DFT results

| compound | symmetry | functional | plasma frequency [eV] | Fermi-surface rms average of v_F [×10⁵ m/s] | ρ_0λ product [×10⁻¹⁶ Ω m²] | minimum plasma energy ħω_p [eV] | ω_p,max [eV] | resistivity scaling figure of merit ρλ for the best axis [×10⁻¹⁶ Ω m²] |
|---|---|---|---|---|---|---|---|---|
| orthorhombic In1 La2 Zn3 | No. 69 | r2SCAN meta-GGA | 2.77 | 3.36 | 23.6 | 2.66 | 2.91 | 20.7 |
| monoclinic Cu1 Ga5 Pd1 | No. 15 | r2SCAN meta-GGA | 4.26 | 7.53 | 21.6 | 4.13 | 4.43 | 19.9 |
| Y2Co3NiP4 | P-4m2 | r2SCAN meta-GGA | 4.05 | 5.18 | 16.0 | 1.96 | 4.76 | 11.7 |
| tetragonal Ni15 Sb1 Ti4 | No. 123 | r2SCAN meta-GGA | 1.81 | 2.06 | 38.0 | 0.50 | 2.19 | 26.2 |